Simulation summary

Calculations on a (100) slab of tetragonal Fe2RhAu (No. 139) (3.8 Å film) with GGA-PBEsol yield a net magnetization of 1.71 μB per atom.
Calculations on a (100) slab of tetragonal CoAlGe (No. 129) (11.7 Å film) with GGA-PBEsol yield a net magnetization of 0.00 μB per atom.
Calculations on a (10-10) slab of hexagonal Fe2Ge (No. 189) (11.4 Å film) with GGA-PBEsol yield a net magnetization of 1.43 μB per atom.
With HSE03, we obtain for tetragonal BaMnP (No. 129) a net magnetization of 0.70 μB per atom.
Calculations on a (0001) film of Fe2Co3 (about 10 Å thick ({111} on the underlying cubic axes)) with r2SCAN meta-GGA (remark: not the ground state) yield a net magnetization of 2.17 μB per atom.
Calculations on trigonal Cs2NaFeH6 (No. 164) with HSEsol yield a net magnetization of 0.10 μB per atom.
Calculations on a (001) slab of LiVSi2O6 pyroxene (4.9 Å film) with HSE06 hybrid DFT yield a net magnetization of 0.20 μB per atom.
Calculations on a (100) slab of monoclinic Fe5Pd7 (No. 12) (19.8 Å film) with DFT-LDA yield a net magnetization of 1.43 μB per atom.
With HSE06 hybrid DFT, we obtain for a (311) slab of L12 FePd3 (No. 221) (5.8 Å film) (remark: doubtful: the cells may be in different spin or electronic states, so their differences needn't come from the stated change) a net magnetization of 1.09 μB per atom.
Calculations on a (001) film of MoPt6Ni5 (about 11 Å thick ({110} on the underlying tetragonal axes), with Co for the outermost Ni) with optPBE-vdW yield a net magnetization of 0.41 μB per atom.
Calculations on orthorhombic ordered Rh4Ni3Sn0.5Ge0.5 (No. 65) with BEEF-vdW (remark: doubtful) yield a net magnetization of 0.21 μB per atom.
With HSEsol, we obtain for a (110) slab of monoclinic GdNbO4 (No. 15) (4.8 Å film) a net magnetization of 1.17 μB per atom.
With r2SCAN meta-GGA, we obtain for BaCa3Sr2Fe2O12 (P-4) (remark: doubtful) a net magnetization of 0.40 μB per atom.
Calculations on a (100)-cut slab of EuTiO3Cl (about 9 Å thick) with HSE12 yield a net magnetization of 1.00 μB per atom.
With GGA-PBEsol, we obtain for a (110) slab of tetragonal Ni5Cu (No. 123) (6.9 Å film) a net magnetization of 0.49 μB per atom.
With GAM, we obtain for tetragonal Fe4Pd5 (No. 139) a net magnetization of 1.52 μB per atom.
With v2-sregTM, we obtain for CeNi2Ge2 (I4/mmm) a net magnetization of 0.11 μB per atom.
With HSE06 hybrid DFT, we obtain for monoclinic LiLa2ReO6 (No. 14) a net magnetization of 0.20 μB per atom.
With r²SCAN+SOC, we obtain for cubic SmTl3 (No. 221) a net magnetization of 1.50 μB per atom.
With r²SCAN+rVV10, we obtain for cubic Hf4Zr4Ir4CoNi3 (No. 215) a net magnetization of 0.13 μB per atom.
With r2SCAN meta-GGA, we obtain for a (10-11) slab of trigonal PdNi2 (No. 164) (8.8 Å film) a net magnetization of 0.65 μB per atom.
Calculations on CoPdNi2 (I-4m2) with GGA-PBEsol yield a net magnetization of 0.85 μB per atom.
Calculations on a (010) slab of orthorhombic Co5NiGa6 (No. 65) (6.0 Å film) with HSE06 hybrid DFT yield a net magnetization of 0.66 μB per atom.
Calculations on tetragonal NdTeCl (No. 129) with GGA-PBEsol yield a net magnetization of 1.01 μB per atom.